Calculated properties

formula	symmetry	case	method	remark	result
RuPdCo₂Ge₄	Pm, #6	-	RPBE	-	net spin moment 0.1 μB/atom
CoClBr	-	2D slab	DFT (PBEsol)	-	net spin moment 1.0 μB/atom
TiMoN₂	P-6m2, #187	-0.8% biaxial strain parallel to (0001)	DFT (PBE)	-	V/N 10 A^3/atom
NbWTe₄	-	2D slab, +2% equibiaxial in-plane strain	r2SCAN meta-GGA	without LO-TO splitting	maximum zone-center phonon frequency (no LO-TO splitting) 250 cm⁻¹
manganese(II) pyrophosphate	P2₁/c, #14	+0.8% biaxial strain parallel to (001)	RPBE	not the ground state	net spin moment 0.9 μB/atom
LiZnPTe₄	I-4, #82	-	DFT-LDA	-	theoretical energy gap 0.3 eV
InGa₃N₂As₂	Pm, #6	+1.5% biaxial strain parallel to (001)	WC	-	V/N 18 A^3/atom
In₂MnPbTe₄	I-42m, #121	-	LAK	-	D(E) averaged from about 0.4 eV below to about 0.4 eV above EF 0.388 states/eV per atom; maximum local spin moment 4.290 μB
ordered W₀.₃₇₅Mo₀.₆₂₅	P2/m, #10	-	PET-MAD-S 1.6 (machine-learned potential)	-	formation energy from the elements 0.0 eV atom⁻¹
TaNb3N4	Cmmm	-	DFT (PBE)	-	lattice constant a 6.259 angstrom; b 8.846 angstrom; unit cell dimension c 3.120 angstrom; density 9.914 g cm⁻³; mean distance to the closest neighbouring atom 2.198 angstrom
IrMn	P4/mmm, #123	-3% axial strain in the [110] direction	LAK	doubtful	net spin moment 1.5 μB/atom
Ge3C	P-4m2	-2.4% biaxial strain in the (110) plane	DFT (PBEsol)	doubtful	energy difference ΔE with respect to the unstrained lattice 12.82 meV/atom
copper antimony diselenide	R3m, #160	under 2 GPa pressure	DFT (PBE)	-	V/N 26 A^3/atom
WSTe	R3m, #160	-	SevenNet-l3i5 (machine-learned potential)	doubtful: it includes the strain energy of another functional's geometry	formation energy from the elements -0.4 eV atom⁻¹
Cd₄Hg₂SeS₅	P3m1, #156	-	DFT (PBEsol)	-	G_Hill 16.64 GPa; aggregate Young's modulus Y (VRH) 45.65 GPa; elastic tensor component C11 87.62 GPa; elastic tensor component C12 48.11 GPa; elastic tensor component C13 42.41 GPa
NaAg4Bi2	R-3m	-	DFT (PBEsol)	-	V/N 23 A^3/atom
FeB₃N₄	P-6m2, #187	-	PBE+D3(BJ)	-	theoretical energy gap 0.0 eV
InAlPAs	Pmm2, #25	+1.2% biaxial strain parallel to (001)	PBE0	-	theoretical energy gap 2.2 eV
Sr₂RuSnO₆	C2/m, #12	-	SevenNet-l3i5 (machine-learned potential)	-	V/N 13 A^3/atom
anhydrite (calcium sulfate)	Cmcm, #63	-	AM05	-	theoretical energy gap 6.2 eV
InGaSbAs	Pmm2, #25	-	PET-OMat-S (machine-learned potential)	-	formation energy from the elements -0.2 eV atom⁻¹
Pt₅Ni₃	Cmm2, #35	+2% biaxial strain parallel to (100)	DFT (PBE)	-	lattice constant a 5.368 angstrom; b 7.773 angstrom; unit cell dimension c 5.534 angstrom; density 16.56 g cm⁻³; mean distance to the closest neighbouring atom 2.662 angstrom; minimum first-shell distance around Ni 2.622 angstrom
otavite (CdCO3)	R-3c	-3.6% biaxial strain in the (10-10) plane	HSE06@PBE	-	theoretical energy gap 4.5 eV
ordered In₂S₂.₅Se₀.₅	C2, #5	+1.6% biaxial strain parallel to (010)	DFT (PBE)	-	energy difference ΔE with respect to the unstrained lattice 2.791 meV/atom; mean in-plane stress σ∥ (positive = tensile) 1.345 GPa